Task: estimate the DD-PBE0 on HSE06 geometries result for the N(O)-N(O) associate in monoclinic hafnium dioxide (space group P21/c) (charge -1, spin 1/2, on the O site with 4 Hf at a mean 2.20 Å and the O site with 4 Hf at a mean 2.20 Å, about Ci symmetry, nucleus: Hf with 6 O at 2.06 to 2.27 Å and 1 N at 2.23 Å, 2.23 Å from the atom with the most spin, mean of 2 alike) (remark: this charge is never the stable one).
Answer: Voronoi spin population of the atom 0.011 electrons

Task: estimate the PBE0-D3(BJ) result for gaseous Zr(NMe2)3(OEt).
Answer: central-atom-to-ligand Zr-N distance 2.045 Å, central-atom-to-ligand Zr-O distance 1.946 Å, IAO partial charge of the central Zr atom 1.43 e and q(Zr) of the central atom from Bader analysis 2.45 e

Task: estimate the scalar-relativistic Hartree-Fock result for a free pair of neutral mercury and thallium atoms (lowest state found, impact parameter b = 0, vs. Ecm) (remark: not checked against measurements).
Answer: minimum interatomic separation R_min in a collision at 300 eV 1.073 Å, minimum interatomic separation R_min in a collision at 1000 eV 0.810 Å and minimum interatomic separation R_min in a collision at 3000 eV 0.606 Å

Task: estimate the rev-vdW-DF2 on r2SCAN+rVV10 geometries result for one triplet O2 molecule in amorphous-phase Si2N2O (at one cell's bottleneck, in a ring of 6 Si, 5 N and 1 O atoms, centred 1.85 Å from the nearest atom of the undisturbed glass, closest contact O to N 2.36 Å) (remark: not checked against measurements; a learned potential made the glass; the search can miss sites where the gas takes an electron or reacts; for the intact gas, which may also react with the glass).
Answer: percolation barrier for permeation through the glass, measured from the free gas 2.87 eV and diffusion barrier (highest point on the lowest-barrier path through the glass, relative to the lowest-energy site) 2.23 eV

Q: What does one-shot HSE06 on r2SCAN+rVV10 orbitals and geometries give for a free-standing (11-20) film of 10 cation layers cut from wurtzite (P63mc) ZnO (with 1 HF taken up on each face per 29 Å² cell) (remark: not checked against measurements; sensitive to the arrangement of H; the k-mesh can miss a band edge)?
A: The χ (bulk CBM, two-surface average) is 5.61 eV.

Q: What does ωB97M-V//ωB97X-D3(BJ) give for the gas-phase dissociative electron attachment e⁻ + GaMe2(NH3) → GaMe(NH3) + CH3⁻ (remark: not checked against measurements)?
A: The Eth (thermochemical, 0 K) is 1.55 eV.

Task: estimate the rev-vdW-DF2 result for adsorbed CH3Cl on the Si-terminated (011) facet of PtSi (axes chosen so that b < a < c) (remark: this method missed its lab check on binding energies).
Answer: ΔG of adsorption at 200 °C and a pressure of 10 Pa, harmonic adsorbate model 0.71 eV, ΔG of adsorption at 300 °C and a pressure of 10 Pa, harmonic adsorbate model 0.91 eV and ΔG of adsorption at 400 °C and a pressure of 10 Pa, harmonic adsorbate model 1.11 eV

Task: estimate the optB88-vdW//rev-vdW-DF2 result for NHNH adsorbed on the Ru (0001) facet (remark: the same calculation in rev-vdW-DF2 missed its lab check on binding energies).
Answer: ΔG of adsorption at 200 °C and a pressure of 10 Pa, harmonic adsorbate model -1.18 eV, ΔG of adsorption at 300 °C and a pressure of 10 Pa, harmonic adsorbate model -0.92 eV and ΔG of adsorption at 400 °C and a pressure of 10 Pa, harmonic adsorbate model -0.66 eV

Task: estimate the rev-vdW-DF2//r2SCAN+rVV10 result for the reaction Cl* + H* → HCl(g) (recombinative desorption) at the two atoms of one dimer (Si-Cl and Si-H) on otherwise H-covered Si(001)-2×1, with one Ga atom just under the site (2.36 nm² cell) (remark: r2SCAN+rVV10 missed its lab check on barriers).
Answer: reaction barrier 2.15 eV, backward barrier from the adsorbed products 0.08 eV and ΔE‡_overall, largest rise from any state to a subsequent one, desorption step included 2.26 eV

Q: What does CCSD(T)//ωB97X-D3(BJ) give for Br atom elimination from TaCl2Br2 upon gas-phase electron capture to leave the TaCl2Br⁻ anion (remark: not checked against measurements)?
A: The Eth (thermochemical, 0 K) is 2.21 eV.

Q: What does DFT-r2SCAN give for B substituting for Si at the coincidence interface of tetragonal MoSi2(110) with Si-terminated 3C-SiC(111) (substituting for Si 0.8 Å from the interface plane, one solute atom per 0.71 nm², matched at 4:9 surface cells, rotated by 0.1°, SiC strained by -2% and -2.3%) (remark: not checked against measurements; an idealized interface, with no sites tried inside the SiC)?
A: The E_seg relative to a substitutional site in bulk MoSi2 (negative if bound) is 0.04 eV.

Task: estimate the DFT-r2SCAN result for an O atom (bonded to 1 Ga and 2 Zn; to 1 Ga and 3 Zn without the defect; 2.57 Å from the defect) at an O vacancy (charge +2; the missing O was bonded to 2 In and 1 Ga; nearest metals In at 2.5 Å, Ga at 3.0 Å, In at 3.0 Å, Zn at 3.1 Å and In at 3.3 Å) in a-InGaZnO4 at a low density of 5.53 g/cm³ (remark: such values missed their lab check; a learned potential made the glass).
Answer: C_Q(¹⁷O) 5.14 MHz and asymmetry ηQ of the quadrupole coupling tensor 0.49

Task: estimate the ωB97M-V//ωB97X-D3(BJ) result for the breakup of the free negative ion WO2H2⁻ into W(O)H2 and O⁻ fragments (remark: not checked against measurements).
Answer: dissociation energy (T = 0 K) 7.93 eV

Q: What does RPBE on r2SCAN+rVV10 geometries give for lone iridium adatom on suspended monolayer 1H-MoSe2 with one oxygen dopant replacing an Se atom of the upper face (remark: not checked against measurements)?
A: The barrier to cross the sheet from its most stable binding site is 1.65 eV.

Q: What does r2SCAN with a full core hole give for an O atom (neighbours Zn at 1.96 Å (which has 4 O), Zn at 1.97 Å (4 O), Zn at 2.04 Å (4 O), In at 2.10 Å (6 O)) in amorphous indium-zinc oxide (1:3 In:Zn) (pristine, quenched model 3, 1 eV broadening, energies calibrated against the measured ZnO peak) (remark: not checked against measurements; a learned potential made the glass)?
A: The σ_peak (O K-edge absorption, 1st of 3 peaks) is 0.88 Mb, the cross section at the 2nd of 3 maxima in the O K-edge NEXAFS is 0.85 Mb and the absolute height of the 3rd of 3 oxygen K-edge absorption peaks is 0.32 Mb.

Q: What does DFT-PBEsol give for the [1-11] step on the (110) surface of moly disilicide (C11b structure, unreconstructed, one layer high, from the vicinal (2 1 -1) surface with terraces 5.9 Å wide, second lowest-energy edge termination in PBEsol at midway chemical potentials, whose least coordinated atom is Si with 5 neighbours, with 1 more Si atom per period than the crystal and its terraces would have, for the Si atom with 9 neighbours within 3.13 Å)?
A: The displacement u⊥ from the bulk lattice site (normal to the vicinal plane, positive outwards) is 0.13 Å and the mean bond strain with respect to the bulk crystal is 1.3 %.